Simulation summary

* amorphous In-Zn oxide (In:Zn = 5:1), In atom (bonded to 5 O; 2.69 Å from the defect) at an O vacancy holding two H (charge +2; as one H on metal and a hydroxyl; the missing O was bonded to 3 In; nearest metals In at 1.9 Å, In at 2.2 Å, In at 2.7 Å, In at 3.1 Å and In at 3.3 Å): LAK on r2SCAN geometries (remark: such values missed their lab check, which had only other elements; a learned potential made the glass) ¹¹⁵In NMR quadrupolar coupling parameter C_Q 189 MHz
* amorphous In-Zn oxide (In:Zn = 2:1), In atom (bonded to 5 O and 1 H; to 6 O without the defect; 1.99 Å from the defect) at an O vacancy holding one H (charge +1; as H on metal; the missing O was bonded to 4 In; nearest metals In at 1.9 Å, In at 2.1 Å, In at 2.4 Å, In at 2.6 Å and In at 3.3 Å): LAK on r2SCAN geometries (remark: such values missed their lab check, which had only other elements; a learned potential made the glass) ¹¹⁵In NMR quadrupolar coupling parameter C_Q -171 MHz
* amorphous In-Ga oxide (In:Ga = 2:1), In atom (bonded to 6 O; 3.39 Å from the defect) at an O vacancy (charge +2; the missing O was bonded to 3 In; nearest metals In at 2.3 Å, In at 2.6 Å, Ga at 2.9 Å, In at 3.3 Å and Ga at 3.4 Å): r²SCAN (remark: such values missed their lab check, which had only other elements; a learned potential made the glass) ¹¹⁵In NMR quadrupolar coupling parameter C_Q -340 MHz, asymmetry parameter η of the electric field gradient tensor 0.56